{"compound": "Li2AuIn", "space_group": "F-43m", "method": "DFT (r2SCAN)", "dNN(Au–In) [angstrom]": 2.81, "dNN(Li–Au) [angstrom]": 2.81, "Li–Li nearest-neighbor distance [angstrom]": 2.81}